DFT results

CoCuAl (P4mm) was studied in r2SCAN, where its density equals 7.03 g/cc, its decomposition energy (negative if stable) equals 105 meV per atom, its cohesive energy per atom equals 4.32 eV per atom and its total DOS at the Fermi energy equals 0.28 per eV per atom.

MgHgCl3 (Immm) was studied in r2SCAN+rVV10, where its density equals 4.25 g/cc, its decomposition energy (negative if stable) equals 159 meV per atom and its cohesive energy per atom equals 2.77 eV per atom.

Within r2SCAN, Ag2MoO4 (#227) is found to have a density of 6.21 g/cc, a decomposition energy (negative if stable) of -25 meV per atom and a cohesive energy per atom of 4.56 eV per atom. Experimentally, it has a density of 6.18 g/cm³ (cubic, 298 K).

Within r2SCAN+rVV10, CsScO2 (Pna21) is found to have a density of 4.23 g/cc, a decomposition energy (negative if stable) of -3 meV per atom and a cohesive energy per atom of 5.64 eV per atom.

RbGaGe2O6 (#43) was studied in r2SCAN, where its density equals 3.77 g/cc, its decomposition energy (negative if stable) equals 92 meV per atom and its cohesive energy per atom equals 4.72 eV per atom.

Within r2SCAN, PdHgCd2 (#225) is found to have a density of 11.67 g/cc, a cohesive energy per atom of 1.84 eV per atom and a total DOS at the Fermi energy of 0.279 per eV per atom.

Within r2SCAN+rVV10, LiC5O4N2H3·H2O (#1) is found to have a density of 1.82 g/cc, a decomposition energy (negative if stable) of 84 meV per atom and a cohesive energy per atom of 5.06 eV per atom.

CdSiSe3 (#122) was studied in r2SCAN, where its density equals 4.60 g/cc, its decomposition energy (negative if stable) equals 30 meV per atom and its cohesive energy per atom equals 3.26 eV per atom.